Simulation summary

Q: What does r²SCAN+rVV10 give for MgLi2H4 [I4/mmm]?
A: The change of the mean refractive index with pressure is 5.83 10⁻³ per GPa, the largest stress-optic coefficient is 19.14 per TPa, the largest acousto-optic figure of merit for longitudinal sound is 2.54 10⁻¹⁵ s³/kg and the largest Brillouin figure n⁷p²/ρv is 278 10⁻⁹ m² s/kg.

Q: What does r²SCAN+rVV10 give for Cs2GeTe2S [C2/m]?
A: The change of the mean refractive index with pressure is 100.94 10⁻³ per GPa, the largest stress-optic coefficient is 102.2 per TPa, the largest acousto-optic figure of merit for longitudinal sound is 454.89 10⁻¹⁵ s³/kg and the largest Brillouin figure n⁷p²/ρv is 1313 10⁻⁹ m² s/kg.

Task: estimate the r²SCAN+rVV10 result for Tl2GeI4 [P21212].
Answer: change of the mean refractive index with pressure 197.72 10⁻³ per GPa, largest stress-optic coefficient 209.16 per TPa, largest acousto-optic figure of merit for longitudinal sound 2005 10⁻¹⁵ s³/kg and largest Brillouin figure n⁷p²/ρv 7964.2 10⁻⁹ m² s/kg

Q: What does r²SCAN+rVV10 give for SrZnVO5H [P212121]?
A: The change of the mean refractive index with pressure is 6.82 10⁻³ per GPa, the largest stress-optic coefficient is 4.33 per TPa, the largest acousto-optic figure of merit for longitudinal sound is 3.10 10⁻¹⁵ s³/kg and the largest Brillouin figure n⁷p²/ρv is 174.6 10⁻⁹ m² s/kg.

Q: What does r²SCAN give for InKO2 [R-3m]?
A: The change of the mean refractive index with pressure is -1.50 10⁻³ per GPa, the largest stress-optic coefficient is 4.6 per TPa, the largest acousto-optic figure of merit for longitudinal sound is 1.63 10⁻¹⁵ s³/kg and the largest Brillouin figure n⁷p²/ρv is 42.3 10⁻⁹ m² s/kg.

Task: estimate the r²SCAN+rVV10 result for GaLiS2 [I-42d].
Answer: change of the mean refractive index with pressure 6.17 10⁻³ per GPa, largest stress-optic coefficient 22.43 per TPa, largest acousto-optic figure of merit for longitudinal sound 3.00 10⁻¹⁵ s³/kg and largest Brillouin figure n⁷p²/ρv 153 10⁻⁹ m² s/kg

Q: What does r²SCAN+rVV10 give for Al2HgTe4 [I-4]?
A: The change of the mean refractive index with pressure is 23.28 10⁻³ per GPa, the largest stress-optic coefficient is 42.28 per TPa, the largest acousto-optic figure of merit for longitudinal sound is 32.95 10⁻¹⁵ s³/kg and the largest Brillouin figure n⁷p²/ρv is 830 10⁻⁹ m² s/kg.

Q: What does r²SCAN+rVV10 give for NaPH2S4 [Fdd2]?
A: The change of the mean refractive index with pressure is 80.56 10⁻³ per GPa, the largest stress-optic coefficient is 51.2 per TPa, the largest acousto-optic figure of merit for longitudinal sound is 151.22 10⁻¹⁵ s³/kg and the largest Brillouin figure n⁷p²/ρv is 2613.2 10⁻⁹ m² s/kg.

Task: estimate the r²SCAN+rVV10 result for K3BP2 [P21/c].
Answer: change of the mean refractive index with pressure 25.39 10⁻³ per GPa, largest acousto-optic figure of merit for longitudinal sound 49.8 10⁻¹⁵ s³/kg and largest Brillouin figure n⁷p²/ρv 1271.8 10⁻⁹ m² s/kg

Task: estimate the r²SCAN+rVV10 result for TlBS2 [R-3m].
Answer: change of the mean refractive index with pressure 71.13 10⁻³ per GPa, largest stress-optic coefficient 44.54 per TPa, largest acousto-optic figure of merit for longitudinal sound 216.3 10⁻¹⁵ s³/kg and largest Brillouin figure n⁷p²/ρv 2642.7 10⁻⁹ m² s/kg

Q: What does r²SCAN+rVV10 give for TlInCl2 [Fm-3m]?
A: The change of the mean refractive index with pressure is 47.73 10⁻³ per GPa, the largest stress-optic coefficient is 77.49 per TPa, the largest acousto-optic figure of merit for longitudinal sound is 207.6 10⁻¹⁵ s³/kg and the largest Brillouin figure n⁷p²/ρv is 902.8 10⁻⁹ m² s/kg.

Task: estimate the r²SCAN+rVV10 result for Ba2NI [R3m].
Answer: change of the mean refractive index with pressure 19.10 10⁻³ per GPa, largest stress-optic coefficient 73.7 per TPa, largest acousto-optic figure of merit for longitudinal sound 37.33 10⁻¹⁵ s³/kg and largest Brillouin figure n⁷p²/ρv 791.6 10⁻⁹ m² s/kg